First-principles data

LiSr2AuO4 [P4/mmm] by PBEsol → elastic modulus C33 163.7 GPa, elastic modulus C44 38.20 GPa, νH 0.279, aggregate compressional wave velocity VP 4.936 km s⁻¹, polycrystalline transverse sound velocity 2.733 km s⁻¹, elastic Debye temperature θD 379.2 K
ZnAl2GeN4 [I-42m] by optPBE-vdW → elastic modulus C33 258.1 GPa, elastic modulus C44 154.2 GPa, νH 0.248, aggregate compressional wave velocity VP 8.380 km s⁻¹, polycrystalline transverse sound velocity 4.850 km s⁻¹, elastic Debye temperature θD 715.8 K
Hf4MoIr3 [I4/mmm] by PBEsol → elastic modulus C33 367.5 GPa, elastic modulus C44 84.64 GPa, νH 0.316, aggregate compressional wave velocity VP 4.475 km s⁻¹, polycrystalline transverse sound velocity 2.321 km s⁻¹, elastic Debye temperature θD 300.3 K
RbK5As2 [P3m1] by r2SCAN → elastic modulus C33 31.25 GPa, elastic modulus C44 5.20 GPa, νH 0.285, aggregate compressional wave velocity VP 3.202 km s⁻¹, polycrystalline transverse sound velocity 1.756 km s⁻¹, elastic Debye temperature θD 173.2 K
Ni2CuSn4 [R-3m] by PBEsol → elastic modulus C33 168.4 GPa, elastic modulus C44 56.10 GPa, νH 0.302, aggregate compressional wave velocity VP 4.406 km s⁻¹, polycrystalline transverse sound velocity 2.348 km s⁻¹, elastic Debye temperature θD 296.0 K
Hf4Si2CN [P-3m1] by PBEsol → elastic modulus C33 323.6 GPa, elastic modulus C44 147.1 GPa, νH 0.242, aggregate compressional wave velocity VP 5.468 km s⁻¹, polycrystalline transverse sound velocity 3.192 km s⁻¹, elastic Debye temperature θD 429.0 K
Sr3B2O6 [R-3c] by PBEsol → elastic modulus C33 76.92 GPa, elastic modulus C44 14.88 GPa, νH 0.345, aggregate compressional wave velocity VP 5.245 km s⁻¹, polycrystalline transverse sound velocity 2.554 km s⁻¹, elastic Debye temperature θD 360.5 K
Hf6NO [R-3] by PBEsol → elastic modulus C33 261.2 GPa, elastic modulus C44 98.89 GPa, νH 0.271, aggregate compressional wave velocity VP 4.492 km s⁻¹, polycrystalline transverse sound velocity 2.517 km s⁻¹, elastic Debye temperature θD 325.2 K
Ca2MgZnN [P4/mmm] by HSE06 → elastic modulus C33 108.2 GPa, elastic modulus C44 45.09 GPa, νH 0.219, aggregate compressional wave velocity VP 5.979 km s⁻¹, polycrystalline transverse sound velocity 3.588 km s⁻¹, elastic Debye temperature θD 430.2 K
chalcopyrite BeCN2 by r2SCAN → elastic modulus C33 595.7 GPa, elastic modulus C44 394.8 GPa, νH 0.146, aggregate compressional wave velocity VP 14.91 km s⁻¹, polycrystalline transverse sound velocity 9.602 km s⁻¹, elastic Debye temperature θD 1716 K
In4Ga2N3As3 [P-4m2] by r2SCAN → elastic modulus C33 125.4 GPa, elastic modulus C44 41.12 GPa, νH 0.336, empirically estimated Vickers hardness 5.137 GPa, aggregate compressional wave velocity VP 4.754 km s⁻¹, polycrystalline transverse sound velocity 2.364 km s⁻¹
Lu2ScInN [P4/mmm], in the Y2ScInN lattice by BEEF-vdW → elastic modulus C33 160.6 GPa, elastic modulus C44 66.63 GPa, νH 0.181, aggregate compressional wave velocity VP 4.334 km s⁻¹, polycrystalline transverse sound velocity 2.706 km s⁻¹, elastic Debye temperature θD 321.6 K
ZrP2O6H2 [P-3m1], on the lattice of ZrP2O6F2 by rev-vdW-DF2 → elastic modulus C33 6.19 GPa, elastic modulus C44 7.52 GPa, νH 0.211
GaAl2Sb3 [P3m1] by PBEsol → elastic modulus C33 103.9 GPa, elastic modulus C44 26.27 GPa, νH 0.266, empirically estimated Vickers hardness 4.481 GPa, aggregate compressional wave velocity VP 4.469 km s⁻¹, polycrystalline transverse sound velocity 2.525 km s⁻¹
CSe2 [P42/mnm] by optB86b-vdW → elastic modulus C33 8.56 GPa, elastic modulus C44 3.15 GPa, νH 0.346
Cu2CoAl4 [P4/mmm] by r2SCAN → elastic modulus C33 215.8 GPa, elastic modulus C44 97.18 GPa, νH 0.265, aggregate compressional wave velocity VP 6.758 km s⁻¹, polycrystalline transverse sound velocity 3.823 km s⁻¹, elastic Debye temperature θD 530.6 K